Calculated properties

Cd6S5Se (P3m1); LDA; harmonic average of the effective mass of holes over crystal directions 0.275 m0
LiMg6InO8 (P4/mmm), at the lattice parameters of LiMg6GaO8; PBE (remark: doubtful); harmonic average of the effective mass of holes over crystal directions 1.516 m0
Sn2S3Se (Pm), +3% biaxial strain in the (100) plane, other dimensions held; PBE+D3; harmonic average of the effective mass of holes over crystal directions 0.587 m0
TiPt2S2Se4, 2D slab, uniaxially strained by -2% along a shortest lattice vector; PBEsol; harmonic average of the effective mass of holes over crystal directions 0.266 m0; strain energy 3.377 meV per atom; σ2D (uniaxial, tensile positive) -1.459 N/m
α-alane (aluminum hydride), biaxial ε∥ = -2.4%, (0001) plane; r2SCAN (remark: doubtful); harmonic average of the effective mass of holes over crystal directions 1.502 m0
Mo2S2SeTe (P3m1); PBE+rVV10L; harmonic average of the effective mass of holes over crystal directions 1.139 m0
K2PbSnCl6 (P4/mmm); LDA; harmonic average of the effective mass of holes over crystal directions 0.131 m0
MgCdSn2O6 (R3); PBEsol; harmonic average of the effective mass of holes over crystal directions 2.193 m0